Computed values

Hf5TiC6 (space group P-3m1) by r²SCAN => density of states within about 0.4 eV of the Fermi level 0.130 states/eV per atom
Ba3AuAg3 (space group #12), (100) surface plane, 11.2 Å film by optB88-vdW (remark: doubtful: it includes the strain energy of another functional's geometry) => surface energy 0.6 J/m²
Hf2RhAl3 (space group R-3m), neutral Al vacancy, 24-atom cell by HISS => density of states within about 0.4 eV of the Fermi level 0.514 states/eV per atom
Sc2CdSe4 (space group #141), Ti_Sc center, 1 in 8 by GGA-PBEsol => lattice constant a 7.877 Å, lattice constant c 11.11 Å, mean distance from the doped site to its 6 nearest neighbours 2.597 Å, change in volume per atom -1.109 %